DFT results

DFT-r2SCAN gives intermetallic Fe4Ni (space group R-3m) a D_calc of 8.04 g/cc, an energy above the convex hull of competing phases of 22 meV atom⁻¹, an E_coh per atom of 4.70 eV/atom and a N(EF) of 0.60 per eV per atom.
r2SCAN+rVV10 gives CdAs2 (space group Pna21) a D_calc of 5.37 g/cc, an energy above the convex hull of competing phases of 23 meV atom⁻¹ and an E_coh per atom of 2.59 eV/atom. Measurements on CdAs2 (tetragonal, I4122) find a density of 5.88 g/cm³.
DFT-r2SCAN predicts that the lithium scandate(001) surface (space group I41/amd) has an IP of 5.02 eV.
DFT-r2SCAN predicts that Bi1 Ca1 O6 Sr1 Y1 (space group P-1) (gap: own, wavelength: 589, thickness: 500) has a calculated blueshift of the optical absorption onset from the electronic band gap of 0.40 eV, a calculated Kane parameter Ep for the transition across the lowest direct bandgap of 0.07 eV, a refractive index at 589 nm of 2.17 and a refractive-index anisotropy at 589 nm of 0.025.
DFT-r2SCAN predicts that the lead zirconium oxide Pb7Zr3O20 (space group Cmmm) (remark: without LO-TO splitting) has a highest phonon wavenumber at q = 0 (without LO–TO splitting) of 691 cm-1.
Boltzmann equation in r2SCAN predicts that As1 Ga1 S1 Zn1 (space group R3m) has an off-diagonal fraction κOD/κL at room temperature (BTE, r2SCAN) of 0.54 %, a ratio of largest to smallest principal lattice thermal conductivity at room temperature from the phonon Boltzmann equation at the r²SCAN level of 1.02, a r2SCAN BTE phonon thermal conductivity κph in the direction of poorest heat conduction at room temperature of 19.96 W m⁻¹ K⁻¹, a mean ratio of phonon line width to phonon frequency at room temperature (DFT-BTE, r2SCAN) of 1.42 %, an average lattice thermal conductivity at room temperature from the Boltzmann transport equation with r2SCAN of 20.25 W m⁻¹ K⁻¹ and a r²SCAN κl,avg at room temperature and grain size d = 20 nm of 3.82 W m⁻¹ K⁻¹.
r2SCAN, without spin-orbit coupling, over all directions gives Al4 C1 N2 O1 (space group Pmn21) a me* of 0.31 m0.
linear response in r2SCAN gives the tantalum aluminum carbide Ta2Al4C5 (space group R-3m) a dimensionless e-ph coupling constant of 0.94.
r2SCAN0, of the electrons alone, at long wavelengths predicts that the barium yttrium oxide Ba3Y2O6 (space group I4/mmm) has a double refraction of 0.051 and an optical index n of 1.872.
the Bethe-Salpeter equation (on r2SCAN's bands, from G0W0's gap) predicts that monoclinic indium tantalate has a calculated first bright exciton energy (based on the G0W0 gap) of 5.30 eV.
r2SCAN+rVV10 gives the zinc indium gallium selenide ZnInGaSe4 (space group I-4) a magnetic moment per atom of 0.00 μB per atom.
r2SCAN+rVV10 gives BaCdGeTe4 (space group Ama2) a calculated energy band gap of 0.82 eV.
r2SCAN's bands fitted to HSE06's (with spin-orbit coupling) predicts that KAlSb4 (space group Pnma) has a HSE06 band gap of the underlying bands, including spin–orbit coupling of 0.67 eV.
DFT-r2SCAN gives the calcium metagermanate(101) surface (space group I41/a) (remark: may be polar) an E_surf of 1.45 J/m2.
DFT-r2SCAN predicts that the calcium zirconium oxide Ca6ZrO8 (space group Fm-3m) has a κ_lat along the a axis at room temperature from the phonon Boltzmann equation in r2SCAN of 7.47 W m⁻¹ K⁻¹, a lattice thermal conductivity along the b axis at room temperature (BTE, r2SCAN) of 7.47 W m⁻¹ K⁻¹, a c-axis lattice thermal conductivity at room temperature from the Boltzmann transport equation with r2SCAN of 7.47 W m⁻¹ K⁻¹, a κ-weighted median phonon MFP (r2SCAN, BTE, 300 K) of 62.6 nm, an average LTC at room temperature excluding isotope scattering, from r2SCAN Boltzmann transport calculations of 7.55 W m⁻¹ K⁻¹ and a four-phonon scattering fraction for heat-carrying modes at room temperature from the Boltzmann transport equation with r2SCAN of 4.5 %.
DFT-r2SCAN gives the rhodium iridium boride RhIrB (space group Pnma) a shear modulus μ of 96 GPa and a Young's modulus E of 258 GPa.
Meep, on r2SCAN gives Ba2Ni2I (space group P-6m2) an ER of the wire-grid polarizer (WGP) at 248 nm of 14.0 dB and a WGP transmittance at 248 nm of 52 %.
G0W0 from r2SCAN gives Na3Sr3Zn (space group Imm2) a G0W0 quasiparticle lifetime of electrons 2 eV above the Fermi level of 2.63 fs, an electron inelastic mean free path λ at 2 eV in the G0W0 approximation of 0.8 nm, an electron inelastic mean free path λ at 5 eV in the G0W0 approximation of 0.2 nm, a G0W0 hole lifetime at 2 eV of 1.7 fs and a hole λ_inel (2 eV, G₀W₀) of 0.8 nm.
DFT-r2SCAN gives intermetallic Ag4Au5Ga2 (space group Pbam) a D_calc of 13.68 g/cc, an energy above the convex hull of competing phases of 23 meV atom⁻¹, an E_coh per atom of 3.22 eV/atom and a N(EF) of 0.28 per eV per atom.
perturbation theory (r2SCAN) predicts that Cu2 Ge1 Mg1 Te4 (space group I-42m) has an ε_inf specified in the AMSET settings of 12.6.
r2SCAN, from the Fermi surface gives Ge3 Si2 Y3 (space group Fdd2) a mean intraband plasma frequency of 2.60 eV.
r2SCAN+D4 predicts that Se1 Te1 Ti1 (space group C2/m) has a D_calc of 5.59 g/cc, an energy above the convex hull of competing phases of -3 meV atom⁻¹ and a N(EF) of 0.26 per eV per atom. In experiments on Se1 Te1 Ti1 (CdI2 type, P-3m1), the density is 5.79 g/cm³ (X-ray diffraction).
G0W0 from r2SCAN gives intermetallic PdAu3 (space group I4/mmm) a G0W0 quasiparticle lifetime of electrons 2 eV above the Fermi level of 13.1 fs, an electron inelastic mean free path λ at 2 eV in the G0W0 approximation of 18.8 nm, an electron inelastic mean free path λ at 5 eV in the G0W0 approximation of 3.5 nm, a G0W0 hole lifetime at 2 eV of 5.6 fs and a hole λ_inel (2 eV, G₀W₀) of 1.5 nm.
DFT-r2SCAN predicts that ScHf3 (space group Pm-3m) has a bulk modulus of 88 GPa.